## TiNiAl2 (11-20) [No. 156], film thickness 8.4 Å
EAM (force field) results
surface energy γ: 1.27 J/m2

## ScZrBi (0 0 1) [No. 129], film thickness 7.9 Å
HSE06 results
remark: doubtful: it includes the strain energy of another functional's geometry
surface energy γ: 0.69 J/m2

## Zr2Rh2Ag [P4/mbm], (100) surface, 11.2 Å film
r²SCAN results
surface energy γ: 1.94 J/m2

## L10 VRh (1 0 1), film thickness 6.5 Å
rev-vdW-DF2 results
remark: doubtful: it includes the strain energy of another functional's geometry
surface energy γ: 2.65 J/m2

## Au2SnSb (11-20) [No. 160], film thickness 4.1 Å
HSE06 results
remark: doubtful: it includes the strain energy of another functional's geometry
surface energy γ: 0.43 J/m2

## Li2MgTiO4 (1 0 0) [No. 119], film thickness 8.1 Å
HSE06 results
surface energy γ: 0.63 J/m2

## Ti2CoNi2Si4 (11-20) [No. 156], film thickness 5.8 Å
r²SCAN+rVV10 results
surface energy γ: 2.38 J/m2

## BaAlGeF (1 0 1) [No. 129], film thickness 15.5 Å
PBEsol results
surface energy γ: 0.70 J/m2

## Au3Ag2In2 (0 0 1) [No. 2], film thickness 6.6 Å
WC results
remark: doubtful: it includes the strain energy of another functional's geometry
surface energy γ: 1.09 J/m2

## lithium indium diselenide (LiInSe2) [No. 166], (10-10) facet, film thickness 11.2 Å
r²SCAN+rVV10 results
surface energy γ: 1.01 J/m2

## niobium (Nb) [No. 66], (0 0 1) facet, film thickness 4.8 Å
HSE06 results
remark: doubtful: it includes the strain energy of another functional's geometry
surface energy γ: 2.24 J/m2
expt.: Nb (Im-3m): mean surface energy = 2.1 J/m² (high temperature, printed temperature unit doubtful)

## Rb4GaI5 [I4], (100) surface, 5.6 Å film
PET-OMat-S (machine-learned potential) results
surface energy γ: 0.09 J/m2

## CaZrV2O8 (1 0 0) [No. 119], film thickness 3.5 Å
HISS+SOC results
remark: doubtful: it includes the strain energy of another functional's geometry
surface energy γ: 0.66 J/m2

## MnNi4Ge (1 0 0) [No. 12], film thickness 3.7 Å
PBEsol results
surface energy γ: 2.50 J/m2

## Mg3Ir2RhIn3 [P-62m], (10-10) surface, 13.2 Å film
PBEsol results
surface energy γ: 1.41 J/m2

## indium(I) selenide (In2Se) [No. 164], (10-11) facet, film thickness 8.9 Å
LDA (VWN) results
remark: doubtful: it includes the strain energy of another functional's geometry
surface energy γ: 0.49 J/m2

## K2IrO4 [C2/m], (001) surface, 11.6 Å film
BEEF-vdW results
remark: doubtful: it includes the strain energy of another functional's geometry
surface energy γ: 0.45 J/m2

## MnNi3 [I4/mmm], (100) surface, 3.5 Å film
PBEsol results
remark: not the ground state
surface energy γ: 2.45 J/m2

## FeSb2O6 (1 0 0) [No. 136], film thickness 9.4 Å
HSE06 results
remark: doubtful: it includes the strain energy of another functional's geometry
surface energy γ: 1.31 J/m2

## BaOsF6 [R-3], (11-20) surface, 11.2 Å film
HISS results
remark: doubtful: it includes the strain energy of another functional's geometry
surface energy γ: 0.18 J/m2

## LiSbS (0 1 0) [No. 11], film thickness 10.9 Å
r²SCAN results
remark: doubtful: the cells may differ in a second way, such as a distortion that only some of them made, so their differences needn't come from the stated change
surface energy γ: 0.50 J/m2

## LaNiCuSi2 [I-4m2], (100) surface, 4.1 Å film
r²SCAN+SOC results
surface energy γ: 1.49 J/m2

## CuZnBi [F-43m], (110) surface, 6.6 Å film
PET-OMat-S (machine-learned potential) results
surface energy γ: 0.45 J/m2

## AlSnS2 (11-20) [No. 166], film thickness 6.9 Å
SCAN+rVV10 results
remark: doubtful: it includes the strain energy of another functional's geometry
surface energy γ: 0.46 J/m2